First-principles data

formation of 2 H* from surface-bound H2 on the (211) facet of Rh with 2.2 Cp rings per nm² already adsorbed, in-plane cell area 1.78 nm² by harmonic transition-state theory on r2SCAN+rVV10//rev-vdW-DF2 (remark: the same calculation in rev-vdW-DF2 missed its lab check on clean surfaces' barriers; the layer rearranges into a higher form than its reference, and a lower one may exist; it may split as it lands; the slab's lower magnetic state isn't used) → log10 of the forward rate constant in s⁻¹ (200 °C) 13.0, log10 of the forward rate constant in s⁻¹ (300 °C) 13.1, log10 of the forward rate constant in s⁻¹ (400 °C) 13.1
the reaction MoHCp(CO)3* + H* → MoH(CO)3* + CpH* on Mo(110) precovered with 11.4 H per nm², 1.75 nm² cell by harmonic transition-state theory on optB88-vdW//rev-vdW-DF2 (remark: the same calculation in rev-vdW-DF2 missed its lab check on clean surfaces' barriers; it may split as it lands; the barrier may be far too high, as the path may not begin at the reactant's lowest pose; the path's real top is probably higher; only an estimate, as no saddle converged; may be too fast, as any rise to the separated fragments isn't counted) → log10 of the forward rate constant in s⁻¹ (200 °C, per site at unit coverages) -28.2, log10 of the forward rate constant in s⁻¹ (300 °C, per site at unit coverages) -20.7, log10 of the forward rate constant in s⁻¹ (400 °C, per site at unit coverages) -15.4
Langmuir–Hinshelwood step H2O* + F* → HF* + OH* on the (211) surface of Ir precovered with 12.8 F per nm², in-plane cell area 1.09 nm² by harmonic transition-state theory on rev-vdW-DF2 (remark: this method missed its lab check on clean surfaces' barriers; the layer rearranges into a higher form than its reference, and a lower one may exist) → log10 of the forward rate constant in s⁻¹ (200 °C, per site at unit coverages) 6.8, log10 of the forward rate constant in s⁻¹ (300 °C, per site at unit coverages) 7.9, log10 of the forward rate constant in s⁻¹ (400 °C, per site at unit coverages) 8.7
elementary step Ru(acac)2(CO)2(ads) → Ru(acac)(CO)2(ads) + acac(ads) on NH-precovered Ru(0001) (3.8 NH/nm²), 1.59 nm² cell, acac: acetylacetonate by harmonic transition-state theory on RPBE//rev-vdW-DF2 (remark: DFT didn't follow the whole path; may be too fast, as any rise to the separated fragments isn't counted; the reactant is unbound in this method, so this means little) → log10 of the forward rate constant in s⁻¹ (200 °C) 5.7, log10 of the forward rate constant in s⁻¹ (300 °C) 7.1, log10 of the forward rate constant in s⁻¹ (400 °C) 8.1
surface reaction CH3CHCHC* → CH2CHCHC* + H* over η2-CuAl(001) (Al/Cu termination, b < c < a setting) by harmonic transition-state theory on r2SCAN+rVV10//rev-vdW-DF2 (remark: the same calculation in rev-vdW-DF2 missed its lab check on barriers) → log10 of the forward rate constant in s⁻¹ (200 °C) 1.7, log10 of the forward rate constant in s⁻¹ (300 °C) 3.7, log10 of the forward rate constant in s⁻¹ (400 °C) 5.0, log10 of the backward rate constant in s⁻¹ (300 °C, per site at unit coverages) 3.9